Computed values

orthorhombic Co5Sm2B4 [Fmmm] | r²SCAN | formation energy: -0.42 eV per atom
La3Zn3Al2 [Cmcm] | r²SCAN | formation energy: -0.43 eV per atom
AgInSnS4 [Imma] | r²SCAN+rVV10 | formation energy: -0.57 eV per atom
orthorhombic TiSiO4 (titanium orthosilicate) [Cmmm] | HSE06 | formation energy: -2.90 eV per atom